First-principles data

According to r2SCAN + SOC + Boltzmann transport with a constant mean free path, LuPt2Si2 [I4/mmm, #139] (at the r2SCAN equilibrium geometry) (remark: the same calculation in r2SCAN missed its lab check; a component's sign depends on the scattering that is assumed) has an ordinary R_H (B ∥ a, B → 0, 295 K) of 2.38 ×10⁻¹⁰ m³/C, an ordinary Hall resistivity per unit field ρ_H/B at 295 K for weak B along c (negative for electron-like conduction) of 0.362 ×10⁻¹⁰ m³/C and an orientation-averaged normal Hall coefficient at 295 K (low field, negative for n-type conduction) of 1.71 ×10⁻¹⁰ m³/C.

At the PBEsol + Boltzmann transport with a constant relaxation time level, B2 TiRe (at the r2SCAN equilibrium geometry) (remark: the same calculation in r2SCAN missed its lab check on Hall coefficients for a constant mean free path) shows an ordinary low-field Hall coefficient R_H at 295 K (negative for electrons) of 1.26 ×10⁻¹⁰ m³/C.

According to PBEsol + Boltzmann transport with a constant mean free path, MnP-type RhSb (r²SCAN geometry, b < a < c setting) (remark: the same calculation in r2SCAN missed its lab check; the mean Hall coefficient's sign depends on the scattering that is assumed) has an ordinary R_H (B ∥ a, B → 0, 295 K) of 0.506 ×10⁻¹⁰ m³/C, a normal Hall coefficient at 295 K (low field along b, negative for n-type conduction) of -4.06 ×10⁻¹⁰ m³/C, an ordinary Hall resistivity per unit field ρ_H/B at 295 K for weak B along c (negative for electron-like conduction) of 0.189 ×10⁻¹⁰ m³/C and an orientation-averaged normal Hall coefficient at 295 K (low field, negative for n-type conduction) of -1.12 ×10⁻¹⁰ m³/C.

According to HSE06 + Boltzmann transport with a constant mean free path, C15b ZrCu5 (at the r2SCAN equilibrium geometry) (remark: the same calculation in r2SCAN missed its lab check; the mean Hall coefficient's sign depends on the scattering that is assumed) has an ordinary low-field Hall coefficient R_H at 295 K (negative for electrons) of -1.45 ×10⁻¹⁰ m³/C.

At the r2SCAN + SOC + Boltzmann transport with a constant relaxation time level, MgPd2 [Pnma, #62] (r²SCAN geometry, b < a < c setting) (remark: the same calculation in r2SCAN missed its lab check on Hall coefficients for a constant mean free path; so anisotropic that a polycrystal's value can lie far from the mean) shows an ordinary R_H (B ∥ a, B → 0, 295 K) of -4.75 ×10⁻¹⁰ m³/C, a normal Hall coefficient at 295 K (low field along b, negative for n-type conduction) of -3.20 ×10⁻¹⁰ m³/C, an ordinary Hall resistivity per unit field ρ_H/B at 295 K for weak B along c (negative for electron-like conduction) of -2.50 ×10⁻¹⁰ m³/C and an orientation-averaged normal Hall coefficient at 295 K (low field, negative for n-type conduction) of -3.48 ×10⁻¹⁰ m³/C.

According to r2SCAN + Boltzmann transport with a constant relaxation time, MgRh6As4 [P-6m2, #187] (at the r2SCAN equilibrium geometry) (remark: this method missed its lab check on Hall coefficients for a constant mean free path) has an ordinary R_H (B ∥ a, B → 0, 295 K) of 0.680 ×10⁻¹⁰ m³/C, an ordinary Hall resistivity per unit field ρ_H/B at 295 K for weak B along c (negative for electron-like conduction) of 4.34 ×10⁻¹⁰ m³/C and an orientation-averaged normal Hall coefficient at 295 K (low field, negative for n-type conduction) of 1.90 ×10⁻¹⁰ m³/C.

According to PBEsol + Boltzmann transport with a constant mean free path, Heusler LuPd2In [Fm-3m] (r2SCAN structure) (remark: the same calculation in r2SCAN missed its lab check; the mean Hall coefficient's sign depends on the scattering that is assumed) has an ordinary low-field Hall coefficient R_H at 295 K (negative for electrons) of 0.867 ×10⁻¹⁰ m³/C.

According to r2SCAN + SOC + Boltzmann transport with a constant relaxation time, Lu2Ni2In [P4/mbm, #127] (at the r2SCAN equilibrium geometry) (remark: the same calculation in r2SCAN missed its lab check on Hall coefficients for a constant mean free path) has an ordinary R_H (B ∥ a, B → 0, 295 K) of -1.27 ×10⁻¹⁰ m³/C, an ordinary Hall resistivity per unit field ρ_H/B at 295 K for weak B along c (negative for electron-like conduction) of -1.07 ×10⁻¹⁰ m³/C and an orientation-averaged normal Hall coefficient at 295 K (low field, negative for n-type conduction) of -1.20 ×10⁻¹⁰ m³/C.

According to r2SCAN + SOC + Boltzmann transport with a constant relaxation time, osmium digermanide [C2/m, #12] (structure optimized with r2SCAN, axes chosen so that a > c > b) (remark: the same calculation in r2SCAN missed its lab check on Hall coefficients for a constant mean free path; its Fermi surface is small, so slight doping could change this greatly; it has a gap, or nearly one, in some functional, so may be no metal; a component's sign depends on the scattering that is assumed; so anisotropic that a polycrystal's value can lie far from the mean) has an orientation-averaged normal Hall coefficient at 295 K (low field, negative for n-type conduction) of 47.7 ×10⁻¹⁰ m³/C.

According to HSE06 + Boltzmann transport with a constant relaxation time, Y4RuCd [F-43m, #216] (at the r2SCAN equilibrium geometry) (remark: the same calculation in r2SCAN missed its lab check on Hall coefficients for a constant mean free path) has an ordinary low-field Hall coefficient R_H at 295 K (negative for electrons) of -3.81 ×10⁻¹⁰ m³/C.

At the HSE06 + Boltzmann transport with a constant relaxation time level, LiPt [P-6m2, #187] (at the r2SCAN equilibrium geometry) (remark: the same calculation in r2SCAN missed its lab check on Hall coefficients for a constant mean free path; the mean Hall coefficient's sign depends on the scattering that is assumed; so anisotropic that a polycrystal's value can lie far from the mean) shows an ordinary R_H (B ∥ a, B → 0, 295 K) of -0.719 ×10⁻¹⁰ m³/C, an ordinary Hall resistivity per unit field ρ_H/B at 295 K for weak B along c (negative for electron-like conduction) of 1.92 ×10⁻¹⁰ m³/C and an orientation-averaged normal Hall coefficient at 295 K (low field, negative for n-type conduction) of 0.161 ×10⁻¹⁰ m³/C.

At the LAK + Boltzmann transport with a constant mean free path level, YZnGe [P63/mmc] (r2SCAN structure) (remark: the same calculation in r2SCAN missed its lab check; the mean Hall coefficient's sign depends on the scattering that is assumed) shows an ordinary R_H (B ∥ a, B → 0, 295 K) of -6.53 ×10⁻¹⁰ m³/C, an ordinary Hall resistivity per unit field ρ_H/B at 295 K for weak B along c (negative for electron-like conduction) of -3.46 ×10⁻¹⁰ m³/C and an orientation-averaged normal Hall coefficient at 295 K (low field, negative for n-type conduction) of -5.51 ×10⁻¹⁰ m³/C.

At the r2SCAN + Boltzmann transport with electron-phonon scattering level, ZrPd2 [I4/mmm, #139] (remark: this method missed its lab check on Hall coefficients for a constant mean free path; the lattice has imaginary phonons at 295 K in one or more functionals; so anisotropic that a polycrystal's value can lie far from the mean) shows an ordinary R_H (B ∥ a, B → 0, 295 K) of -2.51 ×10⁻¹⁰ m³/C, an ordinary Hall resistivity per unit field ρ_H/B at 295 K for weak B along c (negative for electron-like conduction) of 0.448 ×10⁻¹⁰ m³/C, an orientation-averaged normal Hall coefficient at 295 K (low field, negative for n-type conduction) of -1.52 ×10⁻¹⁰ m³/C and a lattice-scattering-limited Hall mobility at 295 K based on averages over directions of 9.7 cm²/Vs.

According to PBEsol + Boltzmann transport with a constant relaxation time, LiPdH [P4/mmm, #123] (at the r2SCAN equilibrium geometry) (remark: the same calculation in r2SCAN missed its lab check on Hall coefficients for a constant mean free path; a component's sign depends on the scattering that is assumed) has an ordinary R_H (B ∥ a, B → 0, 295 K) of -1.58 ×10⁻¹⁰ m³/C, an ordinary Hall resistivity per unit field ρ_H/B at 295 K for weak B along c (negative for electron-like conduction) of 2.89 ×10⁻¹⁰ m³/C and an orientation-averaged normal Hall coefficient at 295 K (low field, negative for n-type conduction) of -0.093 ×10⁻¹⁰ m³/C.

According to PBEsol + Boltzmann transport with a constant mean free path, La2Rh2In [P4/mbm, #127] (at the r2SCAN equilibrium geometry) (remark: the same calculation in r2SCAN missed its lab check) has an ordinary R_H (B ∥ a, B → 0, 295 K) of -2.37 ×10⁻¹⁰ m³/C, an ordinary Hall resistivity per unit field ρ_H/B at 295 K for weak B along c (negative for electron-like conduction) of -7.28 ×10⁻¹⁰ m³/C and an orientation-averaged normal Hall coefficient at 295 K (low field, negative for n-type conduction) of -4.00 ×10⁻¹⁰ m³/C.

According to HSE06 + Boltzmann transport with a constant mean free path, Sc2RuSi2 [C2/m, #12] (structure optimized with r2SCAN, axes chosen so that a > c > b) (remark: the same calculation in r2SCAN missed its lab check; a component's sign depends on the scattering that is assumed; so anisotropic that a polycrystal's value can lie far from the mean) has an orientation-averaged normal Hall coefficient at 295 K (low field, negative for n-type conduction) of 4.88 ×10⁻¹⁰ m³/C.

According to PBEsol + Boltzmann transport with a constant mean free path, CsCl-type HfRu (at the r2SCAN equilibrium geometry) (remark: the same calculation in r2SCAN missed its lab check) has an ordinary low-field Hall coefficient R_H at 295 K (negative for electrons) of 2.25 ×10⁻¹⁰ m³/C.

According to PBEsol + Boltzmann transport with a constant mean free path, Sr2Au6Ga3 [R-3c, #167] (at the r2SCAN equilibrium geometry) (remark: the same calculation in r2SCAN missed its lab check) has an ordinary R_H (B ∥ a, B → 0, 295 K) of -7.13 ×10⁻¹⁰ m³/C, an ordinary Hall resistivity per unit field ρ_H/B at 295 K for weak B along c (negative for electron-like conduction) of -3.36 ×10⁻¹⁰ m³/C and an orientation-averaged normal Hall coefficient at 295 K (low field, negative for n-type conduction) of -5.88 ×10⁻¹⁰ m³/C.

According to r2SCAN + Boltzmann transport with a constant mean free path, CrB-type tantalum monoboride (r²SCAN geometry, c < a < b setting) (remark: this method missed its lab check) has an ordinary R_H (B ∥ a, B → 0, 295 K) of -5.66 ×10⁻¹⁰ m³/C, a normal Hall coefficient at 295 K (low field along b, negative for n-type conduction) of -4.16 ×10⁻¹⁰ m³/C, an ordinary Hall resistivity per unit field ρ_H/B at 295 K for weak B along c (negative for electron-like conduction) of -8.92 ×10⁻¹⁰ m³/C and an orientation-averaged normal Hall coefficient at 295 K (low field, negative for n-type conduction) of -6.25 ×10⁻¹⁰ m³/C.

At the r2SCAN + SOC + Boltzmann transport with a constant mean free path level, Pt3Bi2S2 [I213, #199] (at the r2SCAN equilibrium geometry) (remark: the same calculation in r2SCAN missed its lab check) shows an ordinary low-field Hall coefficient R_H at 295 K (negative for electrons) of -7.71 ×10⁻¹⁰ m³/C.

At the LAK + Boltzmann transport with a constant mean free path level, ScAlGe [Cmcm, #63] (r2SCAN-relaxed structure, a < c < b) (remark: the same calculation in r2SCAN missed its lab check; a component's sign depends on the scattering that is assumed) shows an ordinary R_H (B ∥ a, B → 0, 295 K) of 2.49 ×10⁻¹⁰ m³/C, a normal Hall coefficient at 295 K (low field along b, negative for n-type conduction) of -0.387 ×10⁻¹⁰ m³/C, an ordinary Hall resistivity per unit field ρ_H/B at 295 K for weak B along c (negative for electron-like conduction) of 9.12 ×10⁻¹⁰ m³/C and an orientation-averaged normal Hall coefficient at 295 K (low field, negative for n-type conduction) of 3.74 ×10⁻¹⁰ m³/C.

According to r2SCAN + Boltzmann transport with a constant mean free path, LaPd2Ge2 [I4/mmm] (r2SCAN structure) (remark: this method missed its lab check) has an ordinary R_H (B ∥ a, B → 0, 295 K) of 1.81 ×10⁻¹⁰ m³/C, an ordinary Hall resistivity per unit field ρ_H/B at 295 K for weak B along c (negative for electron-like conduction) of -1.37 ×10⁻¹⁰ m³/C and an orientation-averaged normal Hall coefficient at 295 K (low field, negative for n-type conduction) of 0.747 ×10⁻¹⁰ m³/C.

According to PBEsol + Boltzmann transport with a constant relaxation time, α-BaAl2Ge2 (r²SCAN geometry, b < a < c setting) (remark: the same calculation in r2SCAN missed its lab check on Hall coefficients for a constant mean free path; the mean Hall coefficient's sign depends on the scattering that is assumed; so anisotropic that a polycrystal's value can lie far from the mean) has an ordinary R_H (B ∥ a, B → 0, 295 K) of -23.7 ×10⁻¹⁰ m³/C, a normal Hall coefficient at 295 K (low field along b, negative for n-type conduction) of 8.97 ×10⁻¹⁰ m³/C, an ordinary Hall resistivity per unit field ρ_H/B at 295 K for weak B along c (negative for electron-like conduction) of 5.91 ×10⁻¹⁰ m³/C and an orientation-averaged normal Hall coefficient at 295 K (low field, negative for n-type conduction) of -2.94 ×10⁻¹⁰ m³/C.

According to PBEsol + Boltzmann transport with a constant relaxation time, ZrNiP2 [P4/nmm, #129] (at the r2SCAN equilibrium geometry) (remark: the same calculation in r2SCAN missed its lab check on Hall coefficients for a constant mean free path; a component's sign depends on the scattering that is assumed; so anisotropic that a polycrystal's value can lie far from the mean) has an ordinary R_H (B ∥ a, B → 0, 295 K) of -3.51 ×10⁻¹⁰ m³/C, an ordinary Hall resistivity per unit field ρ_H/B at 295 K for weak B along c (negative for electron-like conduction) of -3.80 ×10⁻¹⁰ m³/C and an orientation-averaged normal Hall coefficient at 295 K (low field, negative for n-type conduction) of -3.61 ×10⁻¹⁰ m³/C.

According to PBEsol + Boltzmann transport with a constant relaxation time, ScNi4As2 [P42/mnm, #136] (at the r2SCAN equilibrium geometry) (remark: the same calculation in r2SCAN missed its lab check on Hall coefficients for a constant mean free path; the mean Hall coefficient's sign depends on the scattering that is assumed; so anisotropic that a polycrystal's value can lie far from the mean) has an ordinary R_H (B ∥ a, B → 0, 295 K) of 0.860 ×10⁻¹⁰ m³/C, an ordinary Hall resistivity per unit field ρ_H/B at 295 K for weak B along c (negative for electron-like conduction) of 4.95 ×10⁻¹⁰ m³/C and an orientation-averaged normal Hall coefficient at 295 K (low field, negative for n-type conduction) of 2.22 ×10⁻¹⁰ m³/C.

At the PBEsol + Boltzmann transport with a constant mean free path level, Ti3Pt5 [Ibam, #72] (r2SCAN-relaxed structure, a < c < b) (remark: the same calculation in r2SCAN missed its lab check) shows an ordinary R_H (B ∥ a, B → 0, 295 K) of 0.697 ×10⁻¹⁰ m³/C, a normal Hall coefficient at 295 K (low field along b, negative for n-type conduction) of 1.82 ×10⁻¹⁰ m³/C, an ordinary Hall resistivity per unit field ρ_H/B at 295 K for weak B along c (negative for electron-like conduction) of 2.69 ×10⁻¹⁰ m³/C and an orientation-averaged normal Hall coefficient at 295 K (low field, negative for n-type conduction) of 1.74 ×10⁻¹⁰ m³/C.

According to PBEsol + Boltzmann transport with electron-phonon scattering, ScNi2Ga [Fm-3m] (remark: the same calculation in r2SCAN missed its lab check on Hall coefficients for a constant mean free path) has an ordinary low-field Hall coefficient R_H at 295 K (negative for electrons) of 1.17 ×10⁻¹⁰ m³/C and a Hall mobility limited by electron-phonon scattering at T = 295 K of 6.0 cm²/Vs.

According to r2SCAN + Boltzmann transport with a constant mean free path, Pd3Tl2Se2 [R-3m, #166] (at the r2SCAN equilibrium geometry) (remark: this method missed its lab check; the bands' parts of the mean Hall coefficient nearly cancel, so unequal scattering could change even its sign) has an ordinary R_H (B ∥ a, B → 0, 295 K) of -0.413 ×10⁻¹⁰ m³/C, an ordinary Hall resistivity per unit field ρ_H/B at 295 K for weak B along c (negative for electron-like conduction) of -2.33 ×10⁻¹⁰ m³/C and an orientation-averaged normal Hall coefficient at 295 K (low field, negative for n-type conduction) of -1.05 ×10⁻¹⁰ m³/C.

According to r2SCAN + SOC + Boltzmann transport with a constant relaxation time, cubic Laves phase LaNi2 (at the r2SCAN equilibrium geometry) (remark: the same calculation in r2SCAN missed its lab check on Hall coefficients for a constant mean free path) has an ordinary low-field Hall coefficient R_H at 295 K (negative for electrons) of 2.62 ×10⁻¹⁰ m³/C.

According to r2SCAN + SOC + Boltzmann transport with a constant mean free path, Chevrel phase LiMo6Se8 (at the r2SCAN equilibrium geometry) (remark: the same calculation in r2SCAN missed its lab check; the mean Hall coefficient's sign depends on the scattering that is assumed) has an ordinary R_H (B ∥ a, B → 0, 295 K) of 3.46 ×10⁻¹⁰ m³/C, an ordinary Hall resistivity per unit field ρ_H/B at 295 K for weak B along c (negative for electron-like conduction) of -2.38 ×10⁻¹⁰ m³/C and an orientation-averaged normal Hall coefficient at 295 K (low field, negative for n-type conduction) of 1.52 ×10⁻¹⁰ m³/C.

At the HSE06 + Boltzmann transport with a constant relaxation time level, B2 OsAl (at the r2SCAN equilibrium geometry) (remark: the same calculation in r2SCAN missed its lab check on Hall coefficients for a constant mean free path) shows an ordinary low-field Hall coefficient R_H at 295 K (negative for electrons) of 1.53 ×10⁻¹⁰ m³/C.

According to PBEsol + Boltzmann transport with a constant mean free path, L12 PdCu3 [Pm-3m, #221] (at the r2SCAN equilibrium geometry) (remark: the same calculation in r2SCAN missed its lab check) has an ordinary low-field Hall coefficient R_H at 295 K (negative for electrons) of -0.325 ×10⁻¹⁰ m³/C.